DFT results

Crystal; Symmetry; System; Method; Remark; Result
self-trapped holes (a peroxide at charge +2) in amorphous In-Ga oxide (In:Ga = 1:1); -; mean over sites at the top of the valence band, Fermi level at the conduction band minimum, against the perfect film; HSE06; "a learned potential made the glass; not checked against measurements, and a related check on crystals missed"; defect formation energy E^f[X^q] for q = +2 3.19 eV
Al(N(CH3)2)3Br surface species on the Al-terminated (110) facet of γ-phase TiAl; -; -; RPBE//rev-vdW-DF2; the same calculation in rev-vdW-DF2 missed its lab check; energy of formation from Al(s), HBr(g), CH4(g), NH3(g) and H2(g) 4.46 eV
CCHCH2CO* on Ru(0001); -; -; optB88-vdW//rev-vdW-DF2; the same calculation in rev-vdW-DF2 missed its lab check; reaction energy to form it from the gases CH4, H2O and H2 3.48 eV
Pt(cyclo[CCHCHCHCH]) adsorbed on Si-terminated PtSi(011) (axes b < a < c); -; -; rev-vdW-DF2; this method missed its lab check; formation energy E_f with respect to solid platinum and gaseous CH4 and H2 5.28 eV
SiC adsorbed at the Si-terminated (011) face of MnP-structured RhSi, with axes b < a < c; -; -; optB88-vdW//rev-vdW-DF2; "the same calculation in rev-vdW-DF2 missed its lab check; the surface itself rearranges"; reaction energy to form it from the gases CH4, SiH4 and H2 2.38 eV
self-trapped holes (a peroxide at charge +2) in amorphous In-Ga-Zn oxide (In:Ga:Zn = 4:2:3); -; on atoms within a few Å of an O site at the top of the valence band, originally bonded to Zn at 1.91 Å, In at 2.11 Å, In at 2.12 Å, Fermi level at the conduction band minimum, against the perfect film; HSE06; "a learned potential made the glass; not checked against measurements, and a related check on crystals missed; one site in one model"; defect formation energy E^f[X^q] for q = +2 2.98 eV
hydrogen interstitial close to the amorphous HfO2/amorphous InGa3Zn2O8 interface; -; 4.9 Å into the amorphous InGa3Zn2O8 from interface 1, bonded to 1 O at charge +1, bonded to 1 Ga + 1 Zn at charge -1, Fermi level at the VBM of amorphous InGa3Zn2O8, against H2 molecules; r2SCAN; "one site in one model; a charge may be bound only by the small cell; not checked against measurements"; E^f (q = 0) 2.25 eV
F interstitial in low-density amorphous InGaZnO4 (5.24 g/cm³); -; at a site where it rests at charge -1 as a fluoride ion, with F bonded to Ga at 2.11 Å, In at 2.17 Å, In at 2.25 Å, Fermi level at the conduction band minimum, against ½F2; HISS; "a learned potential made the glass; not checked against measurements; one site in one model"; defect formation energy E^f[X^q] for q = -1 -3.36 eV
N on O's site in amorphous Ga-Zn oxide (Ga:Zn = 2:1); -; at an O site originally bonded to Ga at 1.84 Å, Ga at 1.88 Å, Zn at 1.96 Å, Fermi level at the conduction band minimum, against ½N2 and ½O2; HISS; "a learned potential made the glass; not checked against measurements, and a related check on crystals missed; one site in one model"; "defect formation energy E^f[X^q] for q = +1 6.92 eV; defect formation energy E^f[X^q] for q = -1 2.89 eV"
CHCHCHC/TiSi(210) (Si termination, lattice parameters b < c < a); -; -; rev-vdW-DF2; this method missed its lab check; formation energy relative to CH4(g) and H2(g) 3.94 eV
SiCl2SiCl3* on Si-terminated NiSi2(111); -; -; RPBE//rev-vdW-DF2; the same calculation in rev-vdW-DF2 missed its lab check; reaction energy to form it from the gases HCl, SiH4 and H2 -3.41 eV
BHBr* on Mo(321); -; -; r2SCAN+rVV10//rev-vdW-DF2; "the same calculation in rev-vdW-DF2 missed its lab check; some starts fell apart, so it may be short-lived"; reaction energy to form it from the gases BH3, HBr and H2 -3.14 eV
Ir(CO)2(ads) on IrSi(011) (b < a < c setting) with outermost Si layer; -; -; RPBE//rev-vdW-DF2; the same calculation in rev-vdW-DF2 missed its lab check; formation energy referenced to solid Ir and gas-phase CH4, H2O and H2 2.71 eV
Cl_O in amorphous In-Ga oxide (In:Ga = 3:1); -; mean over sites, Fermi level at the conduction band minimum, against ½Cl2 and ½O2; HISS; "a learned potential made the glass; not checked against measurements; some sites trap no further electrons"; defect formation energy E^f[X^q] for q = +1 2.48 eV
SiH3 adsorbed on Mo/Si-terminated tetragonal MoSi2(110); -; -; r2SCAN+rVV10//rev-vdW-DF2; the same calculation in rev-vdW-DF2 missed its lab check; formation energy relative to SiH4(g) and H2(g) -1.04 eV
cubic niobium monocarbide; Fm-3m, No. 225; V_C⁰, rich limits set by the pure elements or spontaneous vacancies, ignoring other compounds; optB86b-vdW on r2SCAN geometries; not checked against measurements; "formation energy under Nb-rich conditions 0.00 eV; formation energy under C-rich conditions 0.13 eV"
substitutional chlorine impurity (Cl_O) in amorphous In-Ga-Zn-O of composition In:Ga:Zn = 2:3:1; -; at an O site originally bonded to Ga at 1.86 Å, Zn at 2.05 Å, In at 2.10 Å, In at 2.30 Å, Fermi level at the conduction band minimum, against ½Cl2 and ½O2; r2SCAN; "a learned potential made the glass; not checked against measurements; one site in one model"; defect formation energy E^f[X^q] for q = +1 2.26 eV
substitutional fluorine impurity (F_O) in amorphous In-Ga-Zn-O of composition In:Ga:Zn = 5:1:6; -; at an O site originally bonded to Ga at 1.84 Å, In at 2.06 Å, In at 2.16 Å, Fermi level at the conduction band minimum, against ½F2 and ½O2; HSE06; "a learned potential made the glass; not checked against measurements; one site in one model; includes a lasting rearrangement of the glass"; "defect formation energy E^f[X^q] for q = +1 -0.92 eV; defect formation energy E^f[X^q] for q = -1 0.74 eV"
Zr(N(CH3)2)3 adsorbed on Si-terminated ZrSi2(021) (axes c < a < b); -; -; r2SCAN+rVV10//rev-vdW-DF2; the same calculation in rev-vdW-DF2 missed its lab check; formation energy referenced to solid Zr and gas-phase CH4, NH3 and H2 2.55 eV
Mo((CH3)3CN)2(NH3) adsorbed on Mo/N-terminated β-Mo2N(001); -; -; rev-vdW-DF2; "this method missed its lab check; the program warned about an electronic state"; formation energy referenced to solid Mo and gas-phase CH4, NH3 and H2 2.72 eV
interstitial O in non-crystalline In-Ga oxide of metal ratio In:Ga = 2:1; -; at a site where it rests at charge 0 as a peroxide ion, with O bonded to In at 2.14 Å, In at 2.15 Å, and O bonded to In at 2.27 Å, In at 2.28 Å, In at 2.63 Å, Fermi level at the conduction band minimum, against ½O2; r2SCAN; "a learned potential made the glass; not checked against measurements, and a related check on crystals missed; one site in one model"; defect formation energy E^f[X^q] for q = -2 -0.42 eV
interstitial H2O (molecular or as 2 OH) in a-In-Ga-Zn-O with In:Ga:Zn = 1:2:1; -; at a site beside a void where it rests at charge 0 as two hydroxyls, with O bonded to Ga at 1.88 Å, In at 2.18 Å, and O bonded to Ga at 1.90 Å, In at 2.33 Å, Fermi level at the conduction band minimum, against water vapour; DD-PBE0; "a learned potential made the glass; not checked against measurements, and a related check on crystals missed; without dispersion; one site in one model"; defect formation energy E^f[X^q] for q = 0 -1.09 eV
W((CH3)3CN)(N(CH3)2) adsorbed on Si-terminated tetragonal WSi2(112); -; -; RPBE//rev-vdW-DF2; the same calculation in rev-vdW-DF2 missed its lab check; formation energy referenced to solid W and gas-phase CH4, NH3 and H2 5.27 eV
F_i defect in amorphous In-Ga-Zn oxide, cation ratio In:Ga:Zn = 1:3:6; -; at a site where it rests at charge -1 as a fluoride ion, with F bonded to Zn at 2.00 Å, Zn at 2.14 Å, Zn at 2.30 Å, Fermi level at the conduction band minimum, against ½F2; DD-PBE0; "a learned potential made the glass; not checked against measurements; one site in one model"; defect formation energy E^f[X^q] for q = -1 -4.00 eV